DFT results

Compound, Space group, Case, Method, Remark, Result, experiment
Sn2OF2, C2/m, -, r²SCAN+rVV10, -, mass density 5.37 g/cm³; E_hull (compound itself excluded from the hull) 15 meV per atom; cohesive energy of the solid 4.35 eV atom⁻¹, "density 5.11 g/cm³ (single crystal, measured density)"
La5MgIn3, P6_3/mcm, -, r²SCAN, -, mass density 6.10 g/cm³; E_hull (compound itself excluded from the hull) 40 meV per atom; cohesive energy of the solid 3.65 eV atom⁻¹; DOS(E_F) 0.68 per eV per atom, -
Ti4NiAg, P4/mmm, -, r²SCAN, -, rigidity modulus 56 GPa; modulus of elasticity in tension 146 GPa, -
Cu3MnTe4, P-43m, -, r²SCAN, the magnetic order is undecided, max. atomic moment 3.79 μB; saturation magnetic polarisation J_s 0.16 T; absolute spin polarisation at the Fermi level 9 %; energetic preference for ferromagnetism over the lowest-lying alternative ordering 7 meV per magnetic atom, -
Zn2WO4, C2/c, -, PBE0, -, E_f -1.62 eV atom⁻¹, -
fcc Th, -, (100)-oriented surface, r²SCAN+rVV10, -, surface energy σ 1.40 J/m2, -
LiBiBr4, P2/c, -, r²SCAN, -, average volume per atom 30.4 Å³/atom, -
YAl2N3, Cmc21, interstitial P, "r²SCAN, against HSE06's band edges", -, donor energy level below the bottom of the conduction band 1.12 eV; acceptor charge transition level referenced to the VBM 2.27 eV; deepest defect level measured from the nearest band edge 1.54 eV, -
TaSi15C16, Cm, -, r²SCAN, -, net magnetic moment μ 0.00 Bohr magnetons per atom, -
AgNi(CN)4, Cmcm, (001)-oriented surface, the study of adsorption in HSE06 (starting from r²SCAN+rVV10's structures), -, adsorption energy E_ads of CO calculated with the HSE06 hybrid functional -0.07 eV, -
Tl2Mn3F8, C2/m, -, r²SCAN+U+rVV10, -, calculated band gap E_g 3.04 eV, -
Cu2Al2SeS3, C2, -, DD-RSH-CAM with spin-orbit coupling, -, calculated difference between the lowest direct and fundamental band gaps (E_dir − E_g) in DD-RSH-CAM 0.00 eV, -